DFT results

Q: What does SCAN give for InS (space group C2/m) (remark: doubtful: it includes the strain energy of another functional's geometry)?
A: The total-energy difference E − E_P-6m2 is 20.11 meV per atom.

Task: estimate the rVV10 result for AlN (space group F-43m).
Answer: total-energy difference E − E_P-6m2 -422.0 meV per atom